Calculated properties

- Ni₂H (P-3m1): r²SCAN+rVV10//rev-vdW-DF2 (remark: not checked against measurements) free energy of formation at 200 °C from solid nickel and H₂ gas at 1 bar, with harmonic phonons 0.110 eV per atom, free energy of formation at 300 °C from solid nickel and H₂ gas at 1 bar, with harmonic phonons 0.130 eV per atom, free energy of formation at 400 °C from solid nickel and H₂ gas at 1 bar, with harmonic phonons 0.149 eV per atom
- zeta-CoZn₁₃: r²SCAN+rVV10//rev-vdW-DF2 (remark: not checked against measurements) Gf at 200 °C (harmonic phonon calculation) -0.041 eV per atom, Gf at 300 °C (harmonic phonon calculation) -0.039 eV per atom, Gf at 400 °C (harmonic phonon calculation) -0.037 eV per atom
- MoOCl₄ (P-1): RPBE//rev-vdW-DF2 (remark: not checked against measurements; has imaginary modes) formation free energy at 200 °C, harmonic approximation, from elemental solid Mo plus O₂ and Cl₂ gases at 1 and 1 bar respectively -0.690 eV per atom, formation free energy at 300 °C, harmonic approximation, from elemental solid Mo plus O₂ and Cl₂ gases at 1 and 1 bar respectively -0.627 eV per atom, formation free energy at 400 °C, harmonic approximation, from elemental solid Mo plus O₂ and Cl₂ gases at 1 and 1 bar respectively -0.565 eV per atom
- MnP-type RhSi: RPBE//rev-vdW-DF2 (remark: not checked against measurements) Gf at 200 °C (harmonic phonon calculation) -0.793 eV per atom, Gf at 300 °C (harmonic phonon calculation) -0.793 eV per atom, Gf at 400 °C (harmonic phonon calculation) -0.793 eV per atom
- C36 NbZn₂: optB88-vdW//rev-vdW-DF2 (remark: not checked against measurements) Gf at 200 °C (harmonic phonon calculation) -0.100 eV per atom, Gf at 300 °C (harmonic phonon calculation) -0.091 eV per atom, Gf at 400 °C (harmonic phonon calculation) -0.082 eV per atom
- Ti₃O (P-31c): RPBE//rev-vdW-DF2 (remark: not checked against measurements) free energy of formation at 200 °C from solid titanium and O₂ gas at 1 bar, with harmonic phonons -1.151 eV per atom, free energy of formation at 300 °C from solid titanium and O₂ gas at 1 bar, with harmonic phonons -1.123 eV per atom, free energy of formation at 400 °C from solid titanium and O₂ gas at 1 bar, with harmonic phonons -1.095 eV per atom
- Pd₂Al (Pnma): optB88-vdW//rev-vdW-DF2 (remark: not checked against measurements; counts from a falsely ferromagnetic state of an element) Gf at 200 °C (harmonic phonon calculation) -0.822 eV per atom, Gf at 300 °C (harmonic phonon calculation) -0.821 eV per atom, Gf at 400 °C (harmonic phonon calculation) -0.820 eV per atom
- VBr3 (R-3): RPBE//rev-vdW-DF2 (remark: not checked against measurements; open d shells are described poorly without a U) free energy of formation at 200 °C from solid vanadium and Br₂ gas at 1 bar, with harmonic phonons -0.571 eV per atom, free energy of formation at 300 °C from solid vanadium and Br₂ gas at 1 bar, with harmonic phonons -0.512 eV per atom, free energy of formation at 400 °C from solid vanadium and Br₂ gas at 1 bar, with harmonic phonons -0.454 eV per atom